{"compound": "Pd2HgTl", "space_group": "Fm-3m, No. 225", "method": "PBEsol", "density [g/cm³]": 14.57, "states at Fermi level [per eV per atom]": 0.47}